Relaxed structures from a DFT study of the etch step (*Ge)GeF3 + HF(g) → *GeH + GeF4(g) (HF breaking the last Ge-Ge back bond; once the site has reacted with 2 F2) on Ge(110), with one F on each top Ge atom

They can include metastable forms, forms that only their symmetry keeps from distorting, and reference structures, such as a clean host or a free molecule. Many lattices were held, and may come from another functional. Learned potentials proposed many of the starting structures, and made any amorphous part.

A slab (16 F, 60 Ge and 12 H atoms), relaxed in r2SCAN+rVV10 with the first 24 atoms held:
88
Lattice="11.9997 0 0 0 11.3135 0 0 0 25" pbc="T T F"
H 2 0.518 6
H 6 0.518 6
H 10 0.518 6
H 0 3.724 6
H 4 3.724 6
H 8 3.724 6
H 2 6.175 6
H 6 6.175 6
H 10 6.175 6
H 0 9.381 6
H 4 9.381 6
H 8 9.381 6
Ge 2 1.414 7.253
Ge 6 1.414 7.253
Ge 10 1.414 7.253
Ge 0 2.828 7.253
Ge 4 2.828 7.253
Ge 8 2.828 7.253
Ge 2 7.071 7.253
Ge 6 7.071 7.253
Ge 10 7.071 7.253
Ge 0 8.485 7.253
Ge 4 8.485 7.253
Ge 8 8.485 7.253
Ge 2.005 0.007 9.242
Ge 9.985 0.016 9.243
Ge 4.009 4.24 9.238
Ge 11.993 4.224 9.235
Ge 1.989 5.631 9.205
Ge 6.01 5.649 9.236
Ge 10.005 5.649 9.246
Ge 4.004 9.911 9.225
Ge 8 9.906 9.238
Ge 11.987 9.927 9.218
Ge 6.001 0.018 9.271
Ge 8.001 4.229 9.254
Ge 1.954 7.097 11.134
Ge 2.021 1.419 11.247
Ge 11.998 2.804 11.231
Ge 6.02 7.075 11.22
Ge 3.987 8.433 11.159
Ge 8.034 8.462 11.208
Ge 11.984 8.527 11.203
Ge 5.995 1.431 11.303
Ge 9.99 1.405 11.263
Ge 8 2.841 11.286
Ge 4 2.86 11.262
Ge 10.026 7.053 11.255
Ge 1.906 5.705 13.105
Ge 11.986 4.213 13.214
Ge 3.951 4.424 13.153
Ge 3.97 9.748 13.184
Ge 8.056 9.801 13.242
Ge 0.037 9.933 13.211
Ge 5.988 11.106 13.151
Ge 2.071 11.296 13.234
Ge 7.952 4.289 13.263
Ge 10.009 5.644 13.277
Ge 5.995 5.76 13.278
Ge 9.996 11.307 13.271
F 5.616 2.426 14.727
Ge 1.968 7.032 15.122
Ge 2.108 1.422 15.231
Ge 0.092 2.782 15.199
Ge 3.945 3.056 15.157
Ge 3.942 8.392 15.241
Ge 0.05 8.508 15.181
Ge 10.072 1.401 15.292
Ge 6.035 7.15 15.341
Ge 10.111 7.091 15.276
Ge 8.109 8.423 15.29
Ge 8.409 3.196 15.425
Ge 5.951 0.293 15.522
F 9.566 4.432 15.933
F 7.471 0.825 16.159
F 5.977 9.964 16.152
F 2.009 5.819 16.378
F 3.466 9.506 16.495
F 0.118 9.598 16.531
F 4.747 0.935 16.584
F 0.198 3.767 16.626
F 4.26 3.877 16.623
F 8.47 9.472 16.629
F 10.189 0.391 16.688
F 2.006 0.509 16.693
F 7.24 3.42 16.662
F 6.09 6.021 16.659
F 10.377 6.534 16.903

A slab (17 F, 60 Ge and 13 H atoms), relaxed in r2SCAN+rVV10 with the first 24 atoms held:
90
Lattice="11.9997 0 0 0 11.3135 0 0 0 25" pbc="T T F"
H 2 0.518 6
H 6 0.518 6
H 10 0.518 6
H 0 3.724 6
H 4 3.724 6
H 8 3.724 6
H 2 6.175 6
H 6 6.175 6
H 10 6.175 6
H 0 9.381 6
H 4 9.381 6
H 8 9.381 6
Ge 2 1.414 7.253
Ge 6 1.414 7.253
Ge 10 1.414 7.253
Ge 0 2.828 7.253
Ge 4 2.828 7.253
Ge 8 2.828 7.253
Ge 2 7.071 7.253
Ge 6 7.071 7.253
Ge 10 7.071 7.253
Ge 0 8.485 7.253
Ge 4 8.485 7.253
Ge 8 8.485 7.253
Ge 1.998 0.002 9.239
Ge 9.995 0.004 9.24
Ge 0.003 4.239 9.247
Ge 8.007 4.247 9.249
Ge 4 4.251 9.232
Ge 1.999 5.659 9.238
Ge 6.003 5.654 9.231
Ge 3.992 9.893 9.25
Ge 8.006 9.891 9.238
Ge 11.996 9.901 9.235
Ge 6 11.296 9.204
Ge 10.008 5.66 9.252
Ge 2.01 1.425 11.232
Ge 5.998 1.4 11.163
Ge 9.992 1.432 11.232
Ge 4.012 2.83 11.216
Ge 1.994 7.062 11.244
Ge 6.002 7.077 11.215
Ge 0 8.485 11.228
Ge 8.022 8.458 11.225
Ge -0.001 2.832 11.258
Ge 7.985 2.833 11.255
Ge 10.017 7.04 11.279
Ge 3.998 8.484 11.266
Ge 6.032 11.292 13.112
Ge 2.058 0 13.218
Ge 4.01 4.267 13.201
Ge 1.968 5.619 13.233
Ge 5.98 5.707 13.236
Ge 0.025 9.945 13.19
Ge 8.001 9.887 13.197
Ge 9.99 11.307 13.204
Ge 11.974 4.186 13.307
Ge 7.946 4.263 13.266
Ge 9.993 5.652 13.331
Ge 4.038 9.88 13.293
H 6.16 0.981 14.247
Ge 1.93 7.071 15.202
Ge 0.009 8.541 15.168
Ge 7.98 8.497 15.214
Ge 9.983 1.28 15.288
Ge 2.056 1.359 15.253
Ge 0.01 2.697 15.303
Ge 3.894 2.983 15.283
Ge 5.993 7.103 15.252
Ge 10.011 7.187 15.294
Ge 3.947 8.409 15.304
Ge 8.375 3.145 15.447
F 5.462 2.287 15.651
F 9.73 4.246 15.799
F 5.774 10.662 15.927
F 3.739 4.148 16.544
F 0.136 9.606 16.539
F 10.003 0.102 16.559
F 2.17 0.243 16.58
F 6.126 5.968 16.567
F 1.763 6.084 16.623
F 0.213 3.66 16.733
F 7.992 9.512 16.653
F 7.436 3.485 16.837
F 3.823 9.277 16.822
F 10.083 6.521 16.896
F 7.35 0.766 17.644
Ge 5.955 11.121 17.576
F 4.622 0.774 17.966
F 6.04 9.803 18.621

A slab (17 F, 60 Ge and 13 H atoms), relaxed in r2SCAN+rVV10 with the first 24 atoms held:
90
Lattice="11.9997 0 0 0 11.3135 0 0 0 25" pbc="T T F"
H 2 0.518 6
H 6 0.518 6
H 10 0.518 6
H 0 3.724 6
H 4 3.724 6
H 8 3.724 6
H 2 6.175 6
H 6 6.175 6
H 10 6.175 6
H 0 9.381 6
H 4 9.381 6
H 8 9.381 6
Ge 2 1.414 7.253
Ge 6 1.414 7.253
Ge 10 1.414 7.253
Ge 0 2.828 7.253
Ge 4 2.828 7.253
Ge 8 2.828 7.253
Ge 2 7.071 7.253
Ge 6 7.071 7.253
Ge 10 7.071 7.253
Ge 0 8.485 7.253
Ge 4 8.485 7.253
Ge 8 8.485 7.253
Ge 2.006 0.004 9.241
Ge 9.984 0.008 9.228
Ge -0.001 4.229 9.232
Ge 4.015 4.229 9.248
Ge 7.997 4.231 9.249
Ge 2.001 5.634 9.203
Ge 10.005 5.648 9.245
Ge 6.005 5.653 9.233
Ge 4.006 9.909 9.239
Ge 7.994 9.908 9.236
Ge 11.986 9.928 9.213
Ge 5.996 0.018 9.281
Ge 1.971 7.132 11.108
Ge 9.991 1.4 11.235
Ge 11.997 2.797 11.213
Ge 6.003 7.091 11.204
Ge 10.021 7.066 11.244
Ge 3.993 8.485 11.223
Ge 8.026 8.466 11.206
Ge 11.986 8.533 11.198
Ge 2.014 1.407 11.251
Ge 5.996 1.391 11.349
Ge 4.002 2.832 11.269
Ge 7.992 2.813 11.254
Ge 1.893 5.721 13.044
Ge 3.917 4.413 13.14
Ge 11.971 4.24 13.165
Ge 7.936 4.266 13.21
Ge 9.983 5.64 13.245
Ge 5.981 5.725 13.218
Ge 8.075 9.816 13.237
Ge 0.055 9.945 13.201
Ge 10.017 11.304 13.235
Ge 2.063 0.02 13.273
Ge 3.99 9.791 13.292
Ge 6.044 11.145 13.292
F 5.373 2.323 14.843
Ge 1.978 6.987 15.086
Ge 10.089 1.431 15.212
Ge 0.04 2.862 15.165
Ge 3.789 3.149 15.211
Ge 8.124 8.337 15.207
Ge 0.083 8.491 15.15
Ge 2.01 1.461 15.3
Ge 6.057 7.057 15.287
Ge 10.157 7.059 15.259
Ge 3.968 8.309 15.319
Ge 8.362 3.167 15.366
F 3.94 0.087 15.607
Ge 5.729 0.252 15.697
F 9.308 4.503 15.992
F 7.852 0.257 16.15
F 5.965 9.864 16.181
F 1.926 5.708 16.282
F 6.27 5.87 16.542
F 0.132 9.52 16.548
H 8.152 10.667 16.503
F 10.353 0.399 16.592
F 7.168 3.078 16.592
F 11.964 3.859 16.587
F 4.205 4.005 16.635
F 8.482 9.383 16.666
F 1.722 0.635 16.791
F 3.552 9.06 16.829
F 10.434 6.5 16.88
F 5.655 1.051 17.199

A slab (17 F, 60 Ge and 13 H atoms), relaxed in r2SCAN+rVV10 with the first 24 atoms held:
90
Lattice="11.9997 0 0 0 11.3135 0 0 0 25" pbc="T T F"
H 2 0.518 6
H 6 0.518 6
H 10 0.518 6
H 0 3.724 6
H 4 3.724 6
H 8 3.724 6
H 2 6.175 6
H 6 6.175 6
H 10 6.175 6
H 0 9.381 6
H 4 9.381 6
H 8 9.381 6
Ge 2 1.414 7.253
Ge 6 1.414 7.253
Ge 10 1.414 7.253
Ge 0 2.828 7.253
Ge 4 2.828 7.253
Ge 8 2.828 7.253
Ge 2 7.071 7.253
Ge 6 7.071 7.253
Ge 10 7.071 7.253
Ge 0 8.485 7.253
Ge 4 8.485 7.253
Ge 8 8.485 7.253
Ge 2.006 0.005 9.239
Ge 9.982 0.011 9.232
Ge 4.018 4.229 9.245
Ge 11.998 4.228 9.232
Ge 2.002 5.631 9.201
Ge 10.004 5.649 9.246
Ge 6.008 5.651 9.231
Ge 4.006 9.913 9.237
Ge 7.995 9.909 9.24
Ge 11.985 9.933 9.207
Ge 5.998 0.022 9.292
Ge 7.998 4.227 9.254
Ge 1.976 7.131 11.1
Ge 2.023 1.41 11.246
Ge 9.99 1.396 11.247
Ge 11.998 2.792 11.211
Ge 6.008 7.098 11.195
Ge 10.021 7.074 11.239
Ge 3.997 8.484 11.215
Ge 8.026 8.478 11.218
Ge 11.992 8.532 11.183
Ge 4.008 2.839 11.269
Ge 7.991 2.813 11.269
Ge 5.996 1.389 11.375
Ge 1.892 5.728 13.041
Ge 3.921 4.427 13.132
Ge 11.974 4.244 13.153
Ge 7.927 4.317 13.195
Ge 9.999 5.66 13.246
Ge 5.97 5.767 13.228
Ge 0.065 9.944 13.176
Ge 10.012 11.278 13.239
Ge 2.073 0.013 13.26
Ge 3.988 9.758 13.307
Ge 8.075 9.786 13.281
Ge 6.047 11.122 13.324
F 5.489 2.397 14.802
Ge 0.097 2.856 15.145
Ge 1.955 6.975 15.095
Ge 0.079 8.508 15.127
Ge 10.137 1.428 15.191
Ge 3.868 3.137 15.184
Ge 2.074 1.454 15.293
Ge 8.431 3.201 15.32
Ge 6.086 7.061 15.324
Ge 10.154 7.078 15.256
Ge 8.136 8.379 15.309
Ge 3.96 8.263 15.351
F 3.882 11.273 15.554
Ge 5.664 0.198 15.748
F 9.278 4.547 16.033
F 1.881 5.682 16.273
F 5.946 9.887 16.347
F 6.328 5.786 16.492
F 0.145 9.597 16.481
F 10.267 0.495 16.648
F 7.619 0.567 16.558
F 11.944 3.818 16.585
F 4.236 4.019 16.609
F 7.359 2.939 16.714
F 8.49 9.399 16.673
F 1.762 0.682 16.807
F 10.552 6.471 16.837
H 7.473 1.465 16.919
F 3.531 9.01 16.861
F 5.328 1.193 17.122

A slab (17 F, 60 Ge and 13 H atoms), relaxed in r2SCAN+rVV10 with the first 24 atoms held:
90
Lattice="11.9997 0 0 0 11.3135 0 0 0 25" pbc="T T F"
H 2 0.518 6
H 6 0.518 6
H 10 0.518 6
H 0 3.724 6
H 4 3.724 6
H 8 3.724 6
H 2 6.175 6
H 6 6.175 6
H 10 6.175 6
H 0 9.381 6
H 4 9.381 6
H 8 9.381 6
Ge 2 1.414 7.253
Ge 6 1.414 7.253
Ge 10 1.414 7.253
Ge 0 2.828 7.253
Ge 4 2.828 7.253
Ge 8 2.828 7.253
Ge 2 7.071 7.253
Ge 6 7.071 7.253
Ge 10 7.071 7.253
Ge 0 8.485 7.253
Ge 4 8.485 7.253
Ge 8 8.485 7.253
Ge 2.003 0.006 9.242
Ge 9.986 0.016 9.242
Ge 4.008 4.242 9.237
Ge 11.992 4.222 9.237
Ge 1.986 5.629 9.202
Ge 6.013 5.649 9.235
Ge 10.005 5.651 9.249
Ge 4.003 9.911 9.223
Ge 8.002 9.905 9.243
Ge 11.986 9.926 9.219
Ge 6.002 0.016 9.267
Ge 8.003 4.229 9.254
Ge 1.951 7.093 11.131
Ge 2.021 1.416 11.249
Ge 0 2.804 11.234
Ge 6.024 7.078 11.217
Ge 3.983 8.425 11.15
Ge 8.037 8.47 11.224
Ge 11.985 8.529 11.206
Ge 5.99 1.433 11.293
Ge 9.991 1.407 11.259
Ge 8 2.838 11.284
Ge 3.996 2.86 11.258
Ge 10.027 7.055 11.26
Ge 3.946 4.425 13.148
Ge 1.906 5.713 13.108
Ge 5.965 11.112 13.136
Ge 11.989 4.215 13.219
Ge 3.966 9.734 13.173
Ge 0.036 9.942 13.21
Ge 2.077 11.294 13.236
Ge 10.002 0.009 13.273
Ge 7.954 4.276 13.267
Ge 10.007 5.641 13.279
Ge 5.998 5.75 13.264
Ge 8.052 9.826 13.256
F 5.615 2.444 14.728
Ge 1.971 7.039 15.128
Ge 2.124 1.419 15.237
Ge 0.114 2.786 15.207
Ge 3.945 3.068 15.158
Ge 3.952 8.389 15.239
Ge 0.052 8.515 15.178
Ge 10.096 1.411 15.297
Ge 6.036 7.127 15.329
Ge 10.115 7.097 15.273
Ge 8.102 8.416 15.29
Ge 8.424 3.191 15.433
Ge 5.941 0.303 15.502
F 9.541 4.459 15.949
F 7.541 0.793 15.967
F 6.01 9.943 16.056
F 2.008 5.822 16.38
F 3.5 9.539 16.469
F 0.107 9.597 16.536
F 4.803 0.948 16.619
F 0.209 3.78 16.628
F 4.249 3.899 16.621
F 6.119 5.979 16.628
F 10.179 0.378 16.683
F 2.015 0.509 16.701
F 7.25 3.349 16.673
F 8.466 9.412 16.697
F 10.394 6.554 16.903
H 7.643 10.406 17.986
F 7.018 10.936 18.425

A slab (13 F, 59 Ge and 13 H atoms), relaxed in r2SCAN+rVV10 with the first 24 atoms held:
85
Lattice="11.9997 0 0 0 11.3135 0 0 0 25" pbc="T T F"
H 2 0.518 6
H 6 0.518 6
H 10 0.518 6
H 0 3.724 6
H 4 3.724 6
H 8 3.724 6
H 2 6.175 6
H 6 6.175 6
H 10 6.175 6
H 0 9.381 6
H 4 9.381 6
H 8 9.381 6
Ge 2 1.414 7.253
Ge 6 1.414 7.253
Ge 10 1.414 7.253
Ge 0 2.828 7.253
Ge 4 2.828 7.253
Ge 8 2.828 7.253
Ge 2 7.071 7.253
Ge 6 7.071 7.253
Ge 10 7.071 7.253
Ge 0 8.485 7.253
Ge 4 8.485 7.253
Ge 8 8.485 7.253
Ge 1.995 0.007 9.244
Ge 5.999 0.01 9.248
Ge 9.997 0.015 9.243
Ge 0.002 4.233 9.244
Ge 4.001 4.24 9.232
Ge 1.996 5.648 9.231
Ge 6.004 5.64 9.218
Ge 3.997 9.906 9.236
Ge 8.004 9.907 9.226
Ge 11.991 9.908 9.228
Ge 8.005 4.234 9.256
Ge 10.008 5.649 9.251
Ge 2.005 1.424 11.248
Ge 9.999 1.436 11.242
Ge 3.999 2.833 11.23
Ge 1.977 7.071 11.216
Ge 6.009 7.075 11.18
Ge 8.034 8.446 11.178
Ge 3.993 8.46 11.208
Ge 11.992 8.492 11.212
Ge 5.996 1.403 11.263
Ge 0 2.849 11.269
Ge 7.989 2.835 11.28
Ge 10.02 7.031 11.278
Ge 8.03 9.847 13.149
Ge 3.952 4.326 13.165
Ge 1.94 5.696 13.242
Ge 5.965 5.695 13.184
Ge 4.036 9.823 13.225
Ge 0.039 9.943 13.177
Ge 6.034 11.213 13.184
Ge 2.078 11.299 13.231
Ge 10 11.297 13.204
Ge 11.964 4.23 13.309
Ge 7.933 4.266 13.287
Ge 9.968 5.681 13.362
H 6.1 0.672 14.495
Ge 3.897 3.032 15.223
Ge 1.971 7.132 15.245
Ge 6.034 7.07 15.187
Ge 7.976 8.516 15.19
Ge 0.032 8.577 15.178
Ge 9.998 1.295 15.276
Ge 2.085 1.378 15.256
Ge 0.03 2.717 15.277
Ge 10.029 7.232 15.337
Ge 4.027 8.427 15.258
F 5.535 2.43 15.392
Ge 8.356 3.12 15.46
F 9.632 4.293 15.852
F 6.193 5.891 16.467
F 0.141 9.712 16.497
F 7.732 9.692 16.459
F 9.975 0.164 16.591
F 3.787 4.12 16.556
F 1.831 6.097 16.633
F 4.115 9.562 16.577
F 2.186 0.362 16.659
F 0.193 3.697 16.702
F 7.456 3.237 16.913
F 10.157 6.552 16.928

A slab (13 F, 59 Ge and 13 H atoms), relaxed in r2SCAN+rVV10 with the first 24 atoms held:
85
Lattice="11.9997 0 0 0 11.3135 0 0 0 25" pbc="T T F"
H 2 0.518 6
H 6 0.518 6
H 10 0.518 6
H 0 3.724 6
H 4 3.724 6
H 8 3.724 6
H 2 6.175 6
H 6 6.175 6
H 10 6.175 6
H 0 9.381 6
H 4 9.381 6
H 8 9.381 6
Ge 2 1.414 7.253
Ge 6 1.414 7.253
Ge 10 1.414 7.253
Ge 0 2.828 7.253
Ge 4 2.828 7.253
Ge 8 2.828 7.253
Ge 2 7.071 7.253
Ge 6 7.071 7.253
Ge 10 7.071 7.253
Ge 0 8.485 7.253
Ge 4 8.485 7.253
Ge 8 8.485 7.253
Ge 1.995 0.008 9.245
Ge 9.993 0.018 9.24
Ge 0.004 4.229 9.244
Ge 4.004 4.237 9.234
Ge 1.997 5.643 9.222
Ge 6.006 5.639 9.216
Ge 3.998 9.91 9.234
Ge 8.003 9.908 9.225
Ge 11.987 9.916 9.221
Ge 5.999 0.015 9.256
Ge 8.006 4.232 9.255
Ge 10.012 5.645 9.25
Ge 10 1.432 11.242
Ge 3.999 2.837 11.24
Ge 1.967 7.09 11.18
Ge 6.009 7.078 11.175
Ge 8.038 8.44 11.17
Ge 3.992 8.462 11.201
Ge 11.983 8.502 11.202
Ge 2.008 1.424 11.25
Ge 5.998 1.403 11.284
Ge -0.001 2.845 11.271
Ge 7.992 2.833 11.28
Ge 10.022 7.027 11.277
Ge 3.926 4.371 13.145
Ge 8.044 9.832 13.142
Ge 1.915 5.722 13.19
Ge 5.966 5.702 13.179
Ge 4.04 9.812 13.224
Ge 0.044 9.938 13.179
Ge 6.046 11.188 13.193
Ge 2.084 11.294 13.232
Ge 10.005 11.293 13.203
Ge 11.962 4.23 13.309
Ge 7.928 4.261 13.287
Ge 9.964 5.676 13.364
H 6.127 0.591 14.535
F 5.568 2.474 15.127
Ge 2.118 1.389 15.247
Ge 3.912 3.068 15.186
Ge 1.971 7.12 15.203
Ge 6.049 7.065 15.191
Ge 7.989 8.511 15.191
Ge 0.034 8.57 15.182
Ge 10.006 1.305 15.263
Ge 0.047 2.709 15.275
Ge 4.029 8.407 15.253
Ge 10.034 7.217 15.351
Ge 8.339 3.109 15.453
F 9.542 4.316 15.93
F 6.242 5.875 16.456
F 1.858 5.985 16.518
F 0.166 9.715 16.491
F 7.745 9.696 16.451
F 9.986 0.177 16.583
F 3.939 4.046 16.602
F 4.091 9.538 16.577
F 2.234 0.39 16.66
F 0.153 3.674 16.715
F 7.373 3.106 16.868
F 10.183 6.553 16.947

A slab (13 F, 59 Ge and 13 H atoms), relaxed in r2SCAN+rVV10 with the first 24 atoms held:
85
Lattice="11.9997 0 0 0 11.3135 0 0 0 25" pbc="T T F"
H 2 0.518 6
H 6 0.518 6
H 10 0.518 6
H 0 3.724 6
H 4 3.724 6
H 8 3.724 6
H 2 6.175 6
H 6 6.175 6
H 10 6.175 6
H 0 9.381 6
H 4 9.381 6
H 8 9.381 6
Ge 2 1.414 7.253
Ge 6 1.414 7.253
Ge 10 1.414 7.253
Ge 0 2.828 7.253
Ge 4 2.828 7.253
Ge 8 2.828 7.253
Ge 2 7.071 7.253
Ge 6 7.071 7.253
Ge 10 7.071 7.253
Ge 0 8.485 7.253
Ge 4 8.485 7.253
Ge 8 8.485 7.253
Ge 1.993 0.007 9.244
Ge 5.999 0.007 9.245
Ge 9.997 0.015 9.243
Ge 0.001 4.235 9.246
Ge 3.998 4.242 9.23
Ge 6.001 5.641 9.217
Ge 1.995 5.651 9.236
Ge 3.995 9.906 9.239
Ge 8.005 9.907 9.225
Ge 11.991 9.907 9.228
Ge 8.002 4.235 9.255
Ge 10.006 5.65 9.252
Ge 2.002 1.425 11.246
Ge 9.996 1.439 11.24
Ge 3.999 2.83 11.221
Ge 1.977 7.07 11.227
Ge 6.003 7.08 11.178
Ge 8.029 8.448 11.177
Ge 3.989 8.467 11.219
Ge 11.99 8.491 11.213
Ge 5.994 1.399 11.257
Ge 7.986 2.835 11.279
Ge 11.998 2.851 11.273
Ge 10.016 7.033 11.279
Ge 8.018 9.849 13.149
Ge 3.963 4.317 13.154
Ge 1.945 5.684 13.249
Ge 5.965 5.7 13.181
Ge 4.027 9.826 13.243
Ge 0.026 9.947 13.173
Ge 6.024 11.221 13.187
Ge 2.066 11.3 13.229
Ge 9.987 11.299 13.2
Ge 11.962 4.225 13.32
Ge 7.931 4.269 13.285
Ge 9.967 5.681 13.363
H 6.097 0.706 14.484
Ge 3.88 3.034 15.213
Ge 1.955 7.125 15.25
Ge 6.027 7.067 15.19
Ge 7.969 8.516 15.189
Ge 0.024 8.58 15.172
Ge 9.98 1.287 15.276
Ge 2.07 1.378 15.252
Ge 0.011 2.705 15.288
Ge 10.023 7.231 15.339
Ge 4.015 8.419 15.277
F 5.494 2.411 15.478
Ge 8.352 3.123 15.459
F 9.645 4.282 15.839
F 3.725 4.188 16.488
F 6.201 5.884 16.463
F 0.141 9.721 16.486
F 7.723 9.692 16.457
F 9.954 0.151 16.588
F 1.749 6.114 16.647
F 4.107 9.54 16.607
F 2.206 0.359 16.651
F 0.178 3.667 16.724
F 7.461 3.255 16.915
F 10.138 6.544 16.927
